Calculated properties

| Formula | Symmetry | System | Functional | Remark | Result | experiment |
|---|---|---|---|---|---|---|
| GaHg2CuS4 | I-4 | - | r²SCAN | no self-trapped carrier was found | self-trapping energy EST of a hole 0.00 eV | - |
| Y3InO | Pm-3m | (100) surface | r²SCAN | - | r2SCAN molecular adsorption energy of H2 -0.32 eV | - |
| Au7CaRa12 | R-3 | - | r²SCAN | - | magnetic moment 0.00 μB per atom | - |
| CrVGeC | P-3m1 | (10-12) surface, NSP calculation | r²SCAN | - | surface formation energy 1.79 J/m2 | - |
| UY6O12 | R-3 | - | r²SCAN | - | average volume per atom 14.1 A^3/atom | - |
| Au3F8 | P2_1/c | - | HSE06 | - | calculated band-gap energy 2.70 eV | - |
| YLaSe3 | Cmcm | - | r²SCAN | - | average volume per atom 27.7 A^3/atom | - |
| Sc2Ba2O5 | C2/m | - | r²SCAN | - | magnetic moment 0.00 μB per atom | - |
| perovskite ScYO3 | - | - | HSE06 | - | calculated Eg^dir 6.33 eV | - |
| SnTiO4 | P2/c | (1 1 -1) surface | r²SCAN | - | ionization energy 7.51 eV | - |
| Pt5YSi | P4/mmm | (1 1 3) surface | r²SCAN | - | work function 4.91 eV | - |
| Mg3NF3 | Pm-3m | (3 1 0) surface | r²SCAN | - | surface formation energy 1.25 J/m2 | - |
| BaMoAs2O8 | C2/m | - | r2SCAN+U | - | formation energy per atom -2.02 eV per atom | - |
| HgGdCsTe3 | Cmcm | - | r2SCAN+rVV10, without spin-orbit coupling, averaged at 300 K, over all directions | - | mean hole effective mass mh* 0.47 m0 | - |
| Ag3VO4 | C2/c | - | r2SCAN+rVV10 | - | rigidity modulus 15 GPa; tensile modulus 41 GPa | - |
| Rh2O3(II)-type In2O3 | - | - | HSE06 with spin-orbit coupling where it matters, over all directions | - | electron effective mass 0.20 m0 | In2O3 (Ia-3): electron mass = 0.3 m_e (density-of-states) |